Computed values

We ran r²SCAN on Al₃O₃(PO₄) in R3m, #160 and found that its shear modulus G is 96 GPa and its modulus of elasticity is 246 GPa.
When iridium(III) sulfide in Pbcn, #60 is calculated with r2SCAN+rVV10, the shear modulus G is 108 GPa and the modulus of elasticity is 275 GPa.
When yttrium tin selenide (Y₂SnSe) in Cmcm, #63 is calculated with r²SCAN, the shear modulus G is 40 GPa and the modulus of elasticity is 101 GPa.
When the Rh-Zn-Ga compound Rh₆Zn₅Ga in C2/m, #12 is calculated with r²SCAN, the shear modulus G is 89 GPa and the modulus of elasticity is 232 GPa.
We ran r2SCAN+rVV10 on MgSnAsP in Cc, #9 and found that its shear modulus G is 27 GPa and its modulus of elasticity is 70 GPa.
When InSb₃S₆ in P2₁/m, #11 is calculated with r2SCAN+rVV10, the shear modulus G is 19 GPa and the modulus of elasticity is 46 GPa.
When Gd3CuO6 in P-1 is calculated with r²SCAN, the shear modulus G is 58 GPa and the modulus of elasticity is 153 GPa.
We ran r²SCAN on orthorhombic barium disilicide in Pnma, #62 and found that its shear modulus G is 21 GPa and its modulus of elasticity is 51 GPa.
We ran r2SCAN+rVV10 on BiZrO4 in P-1 and found that its shear modulus G is 62 GPa and its modulus of elasticity is 164 GPa.
When BaSI in Immm, #71 is calculated with r2SCAN+rVV10, the shear modulus G is 8 GPa and the modulus of elasticity is 21 GPa.
When MgNi3Si2 in Imm2 is calculated with GGA-PBEsol, the shear modulus G is 67 GPa and the modulus of elasticity is 176 GPa.
We ran r²SCAN on hollandite-type KAlTi₃O₈ in Cm, #8 and found that its shear modulus G is 56 GPa and its modulus of elasticity is 149 GPa.
When Hf₃CBi in Cmcm, #63 is calculated with r2SCAN+rVV10, the shear modulus G is 60 GPa and the modulus of elasticity is 157 GPa.
When zirconium zinc nitride (Zr₃Zn₃N) in Fd3̄m, #227 is calculated with r²SCAN, the shear modulus G is 87 GPa and the modulus of elasticity is 216 GPa.
We ran r²SCAN on BaNb₄O₅F in P4/mmm, #123 and found that its shear modulus G is 106 GPa and its modulus of elasticity is 266 GPa.
We ran r²SCAN on iron cobalt silicide (FeCoSi) in Pnma, #62 and found that its shear modulus G is 51 GPa and its modulus of elasticity is 141 GPa.
When K2Zn3SnP4 in Cm is calculated with r2SCAN+rVV10, the shear modulus G is 32 GPa and the modulus of elasticity is 78 GPa.
When FeTi2O5 in Cmcm is calculated with r²SCAN, the shear modulus G is 62 GPa and the modulus of elasticity is 168 GPa.
When hafnium titanium nitride (HfTi₃N₄) in Pm3̄m, #221 is calculated with r²SCAN, the shear modulus G is 190 GPa and the modulus of elasticity is 468 GPa.
When KTlGeSe3 in C2/m is calculated with r2SCAN+rVV10, the shear modulus G is 7 GPa and the modulus of elasticity is 18 GPa.
We ran r2SCAN+rVV10 on gadolinium indium oxide (Gd₃InO₆) in Ia3̄, #206 and found that its shear modulus G is 53 GPa and its modulus of elasticity is 143 GPa.
When SrCu(PO4)F in P212121 is calculated with r2SCAN+U, the shear modulus G is 37 GPa and the modulus of elasticity is 98 GPa.
When the Sc-Ga compound ScGa in Pm3̄m, #221 is calculated with r²SCAN, the shear modulus G is 36 GPa and the modulus of elasticity is 94 GPa.
When niobium cobalt boride (NbCo₂B) in P2₁/c, #14 is calculated with GGA-PBEsol, the shear modulus G is 126 GPa and the modulus of elasticity is 329 GPa.